## cubic barium difluoride (space group Fm-3m, #225), point defect S_F
r2SCAN with HSE06 band edges results
remark: further charges may be stable
acceptor level (0/-) above E_v: 4.73 eV
acceptor level (0/-) below E_c: 4.04 eV

## yttrium sesquioxide (Y2O3) (space group Ia-3, #206), zirconium diffusing interstitially, bixbyite, charge state +4
hybrid DFT (HSE06) results
remark: r2SCAN's barrier changed by -0.51 eV from the smaller supercell to the larger, so it may not be converged in the cell's size; In r2SCAN a form with the displaced host atom further from the guest, or the host further rearranged, lies up to 0.5 eV below the lowest compact form
three-dimensional migration energy: 1.62 eV

## Li2(N2H4)(BH4)2 (space group P212121, #19)
r2SCAN+rVV10 results
computed monolayer band gap: 6.16 eV

## vanadium trifluoride oxide (VOF3) (space group Cmc21, #36)
r2SCAN+rVV10 results
energy above the convex hull: 12 meV per atom
E_coh: 4.97 eV/atom
mass density: 3.43 g/cm³
experiment: VOF3 (phase not stated): density 2.459 g/cm³ (293 K, pycnometry)

## caesium magnesium bromide (CsMgBr3) (space group P63/mmc, #194), (10-10) facet, CsBr-terminated, with 2 Br beneath, from the bulk band edges
r2SCAN+rVV10 results
ionization potential: 5.99 eV

## ordered Hf0.5Zr0.5O2 (space group Pc, #7), Ga_Hf-Si_Hf, ordered alloy
DFT (r2SCAN) results
remark: some electrons of Ga_Hf–Si_Hf(-3) may be the host's own
transition level (-/3-) above E_v: 4.36 eV

## rhombohedral barium metatitanate, point defect Ni_i
r2SCAN with HSE06 band edges results
remark: further charges may be stable
transition level (4+/3+) above E_v: 0.56 eV
transition level (4+/3+) below E_c: 3.40 eV
triple donor level (3+/2+) above E_v: 1.01 eV
triple donor level (3+/2+) below E_c: 2.95 eV
double donor level (2+/+) above E_v: 2.82 eV
double donor level (2+/+) below E_c: 1.15 eV

## Mg2Al2Se5 (space group P-3m1, #164), point defect Mn_Mg
r2SCAN+rVV10 with HSE06 band edges results
double donor level (2+/+) above E_v: 0.21 eV
double donor level (2+/+) below E_c: 1.92 eV
donor level (+/0) above E_v: 0.56 eV
donor level (+/0) below E_c: 1.57 eV

## Ba3Y2O6 (space group I4/mmm, #139), point defect Zr_Y
r2SCAN with HSE06 band edges results
unpaired-electron count n_unp at a net charge of +1: 0.00
unpaired-electron count n_unp at a net charge of 0: 1

## BiAsO4 (space group P21/c), (010) surface, ending in half a plane of O over O, BiO, As, O, O, As, BiO, O, 2 O and O
DFT (r2SCAN) results
surface formation energy: 0.52 J/m²

## YScGeO5 (space group C2/c, #15), (100) facet, O-terminated, with O and YScGeO beneath
DFT (r2SCAN) results
computed surface electronic gap: 4.18 eV

## scheelite-type lanthanum orthoarsenate, point defect Si_As
r2SCAN with HSE06 band edges results
FWHM at 300 K of the luminescence from electron capture by a centre of charge 0: 0.73 eV

## KErTe2 (space group R-3m), (0001) surface, ending in half a plane of K over Te
r2SCAN+rVV10 results
outward relaxation of surface K atoms relative to the slab center: -0.38 Å

## SrBiS2F (space group P4/nmm, #129), point defect F_S, on the 2c site with fractional coordinates (0.25, 0.25, 0.81)
DD-RSH-CAM results
remark: further charges may be stable; By its imaginary polar vibration the perfect crystal would distort at 0 K, and these numbers are for the undistorted form
donor level (+/0) above E_v: 1.17 eV
donor level (+/0) below E_c: 0.00 eV

## 8H-zinc monosulfide, point defect V_S, Wyckoff 2b, x = 1/3, y = 2/3, z = 0.47, at the chemical potential limit most favourable to the defect
r2SCAN with HSE06 band edges results
remark: further charges may be stable
defect formation energy at the valence band maximum (q = +2): -1.21 eV
defect formation energy at the valence band maximum (q = +1): 0.84 eV
defect formation energy at the valence band maximum (q = 0): 2.01 eV
defect formation energy at the valence band maximum (q = -1): 4.95 eV
defect formation energy at the valence band maximum (q = -2): 7.88 eV

## Magnéli phase tetratitanium heptaoxide
DFT (r2SCAN) results
magnetic moment: 0.00 μB per atom

## Sr2O(CN2) (space group R-3m, #166), point defect V_N
r2SCAN with HSE06 band edges results
remark: further charges may be stable
ZPL energy for hole capture by the 0 charge state: 3.86 eV
structural relaxation energy after a defect of charge 0 captures a hole: 1.18 eV
⟨ħω⟩ (h⁺ capture, initial q = 0): 81 meV
classical barrier ΔE_b for non-radiative hole capture in the 0 charge state: 1.54 eV
PL peak position for radiative hole capture by the 0 charge state: 2.69 eV
spectral width of the emission at T = 300 K (h⁺ capture, initial q = 0): 0.76 eV

## Tl2(IO3)3 (space group P-1, #2), point defect N_O, lattice site 2i, frac. coords [0.47, 0.62, 0.81]
hybrid DFT (HSE06) results
remark: further charges may be stable
triple donor level (3+/2+) above E_v: 0.48 eV
triple donor level (3+/2+) below E_c: 2.48 eV
transition level (2+/0) above E_v: 1.76 eV
transition level (2+/0) below E_c: 1.20 eV
acceptor level (0/-) above E_v: 1.85 eV
acceptor level (0/-) below E_c: 1.11 eV

## potassium metaarsenate (KAsO3) (space group P212121, #19), (011) facet, KO-terminated, with KO and O beneath
DFT (r2SCAN) results
outward relaxation of surface O atoms relative to the slab center: -0.01 Å
outward relaxation of surface K atoms relative to the slab center: -0.21 Å

## rock-salt CsF (space group Fm-3m), (110) surface, ending in half a plane of CsF over CsF, from the bulk band edges
DFT (r2SCAN) results
CBM depth below vacuum: -0.35 eV

## hexagonal germanium(IV) oxide, N_O-Si_Ge
DFT (r2SCAN) results
donor level (+/0) above E_v: 0.76 eV
acceptor level (0/-) above E_v: 2.75 eV

## La5Si3 (space group I4/mcm, #140), (112) facet, La-terminated, with 2 La beneath
DFT (r2SCAN) results
WF: 2.48 eV

## Hf3C2N (space group Immm, #71), (011) facet, Hf-terminated, with C, Hf and C beneath and, on the other side, N-terminated, with Hf beneath
DFT (r2SCAN) results
surface energy γ̄ (mean of top and bottom surfaces): 3.04 J/m²
directionally averaged mean tensile surface stress f: -0.1 N/m

## Sc4Se3S2 (space group C2/m, #12), (001) facet, S-terminated, with Sc beneath
DFT (r2SCAN) results
outward relaxation of surface S atoms relative to the slab center: 0.01 Å